PBEsol run on VRh (space group P4/mmm), (101) surface, 8.7 Å film finished: density of states within about 0.2 eV of the Fermi energy = 1.241 states/eV per atom
PBEsol run on SrRh2Zn2 (space group I4/mmm), (100) surface, 10.6 Å film finished: density of states within about 0.2 eV of the Fermi energy = 0.700 states/eV per atom
BLYP run on TiMnSb (space group P4/nmm), (100) surface, 10.2 Å film (remark: doubtful) finished: density of states within about 0.2 eV of the Fermi energy = 0.669 states/eV per atom, spin polarization near EF = -17.01 %, maximum spin magnetic moment on a single atom = 1.695 μ_B
r2SCAN run on Co2 Fe1 Ni2 (space group R3m, No. 160) finished: density of states within about 0.2 eV of the Fermi energy = 0.954 states/eV per atom, spin polarization near EF = -72.00 %, maximum spin magnetic moment on a single atom = 2.859 μ_B
PBEsol run on (100)-oriented Ga1 N1 Ti3 surface (space group P4/mbm, No. 127), 5.7 Å film finished: density of states within about 0.2 eV of the Fermi energy = 1.244 states/eV per atom
PBEsol run on IrPt2B2 (space group C2/m), (100) surface, 12.1 Å film finished: density of states within about 0.2 eV of the Fermi energy = 0.430 states/eV per atom
AM05 run on (100)-oriented Au1 In1 La1 Zn2 surface (space group I4̄m2, No. 119), 8.7 Å film (remark: doubtful) finished: density of states within about 0.2 eV of the Fermi energy = 0.515 states/eV per atom
PBEsol run on (100)-oriented Au2 Cu2 Sb1 Sn1 surface (space group I4mm, No. 107), 8.3 Å film (remark: doubtful) finished: density of states within about 0.2 eV of the Fermi energy = 0.341 states/eV per atom